DFT results

PBE run on triclinic In8O11N (space group P1), two solute atoms far from each other finished: net μ_spin per cell = 2 μ_B, largest atomic spin magnetic moment = 0.871 μ_B
r2SCAN+D3(BJ) run on β-yttrium pyrosilicate (space group C2/m), neutral Si vacancy defect, supercell size: 33 atoms finished: net μ_spin per cell = 4 μ_B, largest atomic spin magnetic moment = 0.924 μ_B
r2SCAN run on hexagonal GaAlSr6N6 (space group P-6), neutral N vacancy defect (next to 1 Ga), supercell size: 28 atoms (remark: doubtful: the moment doesn't fit the electron count, so bands are partly filled on this k-mesh) finished: net μ_spin per cell = 0.778 μ_B, largest atomic spin magnetic moment = 0.028 μ_B
LDA run on trigonal W4Se5Te3 (space group P3m1), substitutional I impurity at the Se site (site 3 of 5), dopant: I, 20% (remark: doubtful) finished: net μ_spin per cell = 0.098 μ_B, largest atomic spin magnetic moment = 0.050 μ_B
PBEsol run on orthorhombic perovskite SZO (space group Pnma), substitutional Na impurity at the Sr site, dopant: Na, 25% finished: net μ_spin per cell = 1 μ_B, largest atomic spin magnetic moment = 0.127 μ_B
PBE run on rhombohedral GaInO3 (space group R32), substitutional Zn impurity at the In site, on 1 of 8 sublattice sites finished: net μ_spin per cell = 1 μ_B, largest atomic spin magnetic moment = 0.082 μ_B
HSE06 run on trigonal SnTiS3Se (space group P3m1), neutral Ti vacancy defect, supercell size: 24 atoms finished: net μ_spin per cell = 2.006 μ_B, largest atomic spin magnetic moment = 0.352 μ_B
PBE run on TiPN3 (space group Amm2), O substituting for N (next to 1 P), 1 in 18 (remark: doubtful) finished: net μ_spin per cell = 0.331 μ_B, largest atomic spin magnetic moment = 0.046 μ_B